Task: estimate the r²SCAN+U result for monoclinic V₃O₇ [C2/c, No. 15].
Answer: saturation magnetization 0.095 T

Task: estimate the r2SCAN result for Y2FeIn [P4/mmm].
Answer: bare intraband plasma frequency ħω_p 3.87 eV, minimum unscreened plasma energy over polarizations 3.00 eV, position of the lowest plasmon resonance 12.53 eV, percentage of solar radiation absorbed by an opaque slab 48 %, daylight transmittance of a 10 nm film 24 % and width of the energy range where the principal components of Re ε differ in sign 0.00 eV

Task: estimate the r2SCAN result for orthorhombic Ca₂AgO₆As [Cmc2₁, No. 36].
Answer: shear elastic modulus 21.2 GPa, Young's modulus 56.0 GPa, Poisson ratio 0.32, mass density 4.11 g/cm³, modulus of hydrostatic compression 38.7 GPa and universal anisotropy 7.1

Q: What does r2SCAN give for monoclinic Au₄La₃Si₂ [C2/m, No. 12]?
A: The ε″ (interband, 0.5 eV) is 30, the ε″ (interband, 0.75 eV) is 35, the ε″ (interband, 1 eV) is 35, the ε″ (interband, 1.25 eV) is 31, the ε″ (interband, 1.5 eV) is 26 and the ε″ (interband, 2 eV) is 14.